Calculated properties

With transition-state theory on ωB97M-V//r2SCAN+rVV10, we obtain for the reaction Ru(EtCp)* + H2 → RuH(EtCp)* + H* (with that H on an atom that held the fragment) on amorphous SiO2 with 4.1 OH per nm² after the reaction O-H* + Ru(EtCp)(NC4H4) → O-Ru(EtCp)* + pyrrole (lateral cell area 1.45 nm², under 10 Pa of gas) (remark: not checked against measurements; no saddle was found; one patch of a glass that a learned potential made; the precursor's own reaction is doubtful; the slab has a lower form) a log10(forward TOF / s⁻¹) at 250 °C, without the back reaction of -3.2. With transition-state theory on rev-vdW-DF2//r2SCAN+rVV10, we obtain for the reaction Hf(NEtMe)4 → HfC12H32N4(H)* (in which the surface's O-H bond parts, with what it took from the surface in brackets; Hf(NEtMe)4 = tetrakis(ethylmethylamido)hafnium) at a full inhibitor layer of aniline (bound by aniline + OH* → C6H6N* + H2O; 4.2 per nm²), less one molecule per cell, on amorphous HfO2 with 6.7×10¹⁴ OH/cm² (lateral cell area 1.19 nm², under 10 Pa of gas) (remark: not checked against measurements; crowded by its periodic images; one patch of a glass that a learned potential made; the product can fall back, so it assumes a further step that takes 1 s; with estimated vibrations) a log10 of the net rate per site in s⁻¹ at 150 °C, ignoring competing reactions of -8.3, a log10 of the net rate per site in s⁻¹ at 250 °C, ignoring competing reactions of -10.3 and a log10 of the net rate per site in s⁻¹ at 350 °C, ignoring competing reactions of -11.6. With optB88-vdW//r2SCAN+rVV10, we obtain for the reaction AlMe3 → AlMe2* + Me* (AlMe3 = trimethylaluminium) at a full inhibitor layer of butanethiol (bound by BuSH → C4H9S* + ½ H2; 6.1 per nm²), less one molecule per cell, on bare W(110) surface (1.48 nm² of surface per supercell) (remark: not checked against measurements; the inhibitors move aside, over an unknown barrier; the reference layer relaxed to a lower form) an E(adsorbed products) − E(separated reactants) of -0.98 eV. Calculations on the reaction [C4H7O2]* + Ru(EtCp)2 → EtCp* + [C4H7O2]Ru(EtCp)* (Ru(EtCp)2 = bis(ethylcyclopentadienyl)ruthenium) at a full inhibitor layer of butanoic acid (bound by nPrCOOH → C4H7O2* + ½ H2; 5.6 per nm²), less one molecule per cell, on pristine TiN(100) (lateral cell area 1.78 nm², under 10 Pa of gas) with transition-state theory on optB88-vdW//r2SCAN+rVV10 (remark: not checked against measurements; a lower path may exist; from a constrained structure, not a true saddle; with estimated vibrations) yield an Arrhenius parameter E_a for the rate constant from the adsorbed state at 250 °C of 5.67 eV, a log k (base 10, k in s⁻¹) for the surface reaction from the adsorbed state at 250 °C of -41.1 and a log10 of the reaction probability at 250 °C of -51.3. Calculations on bis(cyclopentadienyl)dimethylhafnium adsorbed on a full inhibitor layer of butanal (bound by butanal → C4H7O* + ½ H2; 3.8 per nm²), less one molecule per cell, on bare Ru(0001) (1.57 nm² cell) with rev-vdW-DF2//r2SCAN+rVV10 (remark: not checked against measurements; the inhibitors move aside, over an unknown barrier) yield a non-dissociative adsorption energy (negative if bound) of -0.78 eV. Calculations on the reaction Cu(dmap)2 → Cu(dmap)* + dmap* (Cu(dmap)2 = bis(1-dimethylamino-2-propoxo)copper) on bare Cu(111) surface (1.48 nm² of surface per supercell) with r2SCAN+rVV10 (remark: not checked against measurements) yield a ΔE, separated reactants → adsorbed products, annealed surface of -3.13 eV.